{"compound": "amorphous InGaZnO4 (cooled at 270 K/ps)", "system": "O atom (bonded to 2 Ga and 1 Zn at 1.83 to 1.92 Å), defect-free, quenched sample 8", "method": "LAK on r²SCAN geometries", "remark": "such values missed their lab check; a learned potential made the glass", "nuclear quadrupole coupling constant C_Q of ¹⁷O [MHz]": 4.27}
{"compound": "amorphous Si3N4 with 4.3×10¹⁴ cm⁻² NH2 and 4.3×10¹⁴ cm⁻² NH", "system": "tetraisopropoxohafnium adsorbed on a full inhibitor layer of acetic acid (bound by AcOH + NH2* → C2H3O2* + NH3; 4.3 per nm²), 1.16 nm² of surface per supercell", "method": "optB88-vdW//r²SCAN+rVV10", "remark": "not checked against measurements; crowded by its periodic images; one patch of a glass that a learned potential made; the slab has a lower form", "molecular adsorption energy (negative if bound) [eV]": -1.38}
{"compound": "amorphous Al2O3 with 7.2 OH per nm²", "system": "reaction O-H* + Mo(PhEt)2 → O-Mo(PhEt)(PhEt·H)* (Mo(PhEt)2 = bis(ethylbenzene)molybdenum) at a full inhibitor layer of acetylacetone (enol) (bound by Hacac + OH* → C5H7O2* + H2O; 3.6 per nm²), 1.11 nm² cell, gas at 10 Pa", "method": "transition-state theory on optB88-vdW//r²SCAN+rVV10", "remark": "not checked against measurements; a higher saddle may lie on the way; crowded by its periodic images; one patch of a glass that a learned potential made; the slab has a lower form; with estimated vibrations", "log10 of the forward rate constant from the adsorbed state (s⁻¹) at 250 °C": -32.4}
{"compound": "Bi3CuZr5", "space_group": "P63/mcm", "system": "DFT-r2SCAN optimised crystal structure", "method": "r²SCAN+SOC", "product of bulk resistivity and electron mean free path for current along a, with constant mean free path [×10⁻¹⁶ Ω m²]": 44.2, "ρλ along the c axis at constant λ [×10⁻¹⁶ Ω m²]": 13.3, "ρ×λ figure of merit (constant mean free path, from the isotropic average of the conductivity tensor) [×10⁻¹⁶ Ω m²]": 24.9}
{"compound": "the reaction Mo(CH2CHCH2)Cp(CO)2* + H* → MoCp(CO)2* + CH3CHCH2* on Mo(321)", "method": "RPBE//rev-vdW-DF2", "remark": "the saddle is only one stage's, and another may be higher; a lower path, on which other bonds change too, may exist; the barrier may be far too high, as the path may not begin at the reactant's lowest pose; DFT didn't follow the whole path", "activation energy relative to the separately adsorbed reactants [eV]": 1.39}
{"compound": "silicon–cesium neutral-atom pair in isolation", "system": "lowest-lying state found, rV(r)/(Z_1Z_2) in atomic units", "method": "scalar-relativistic r²SCAN", "remark": "not checked against measurements", "screening function at an interatomic distance of 2 Å": 0.000588, "screening function at an interatomic distance of 2.2 Å": 0.000221, "screening function at an interatomic distance of 2.4 Å": 1.04e-05, "screening function at an interatomic distance of 2.6 Å": -0.000226, "screening function at an interatomic distance of 2.8 Å": -0.000390}
{"compound": "bare InP (001) slab with a mixed-dimer 2×4 reconstruction", "system": "reaction AsH3(g) → AsH2* + H* (dissociative adsorption; AsH2 goes to the In atom and H to the P atom) at the two atoms of one dimer (bare In and bare P), slab model with a 2.77 nm² lateral cell", "method": "r²SCAN+rVV10", "remark": "not checked against measurements", "reactant adsorption energy (negative if bound) [eV]": -0.51, "energy change on going from the separated reactants to the product [eV]": -1.05}
{"compound": "asymmetric 50.1° grain boundary (2 -3 0)/(-2 8 -7) (Σ39) in fluorite CoSi2", "method": "DFT (PBEsol)", "remark": "not checked against measurements; a lower structure may exist", "grain-boundary energy γ_GB [J m-2]": 1.28}